## ScHfAu4 (space group P4/mmm, #123)
r²SCAN results
Sc 3d PDOS per atom integrated over occupied states: 1.9
scandium 3d band centre (filled states only, Fermi level at zero): -2.78 eV
Hf 5d PDOS per atom integrated over occupied states: 3.1
hafnium 5d band centre (filled states only, Fermi level at zero): -3.39 eV
Au 5d PDOS per atom integrated over occupied states: 9.6
gold 5d band centre (filled states only, Fermi level at zero): -5.30 eV

## C10H12MnN2O6 (space group C2/c, #15)
r2SCAN+rVV10 results
shear modulus: 11.8 GPa
Young's modulus: 30.7 GPa
Poisson's coefficient ν: 0.30
ρ: 2.02 g/cc
inverse volume compressibility: 18.9 GPa
universal anisotropy factor A_U: 7.1

## ordered LaPd2Sb1.5As0.5 (space group P-4m2, #115)
r²SCAN results
V_zz at the La nucleus: 1.05 ×10²¹ V/m²
asymmetry parameter η of the La EFG tensor: 0.47
magnitude of the La quadrupole coupling constant: 5.25 MHz
highest NQR transition frequency for La: 1.10 MHz
V_zz at the As nucleus: -11.7 ×10²¹ V/m²
asymmetry parameter η of the As EFG tensor: 0.00

## NH4CdCl3-type RbSnI3
HSE results
theoretical min. direct gap: 2.68 eV
theoretical band-gap energy (incl. SOC): 2.43 eV
theoretical SOC-corrected minimum direct gap: 2.50 eV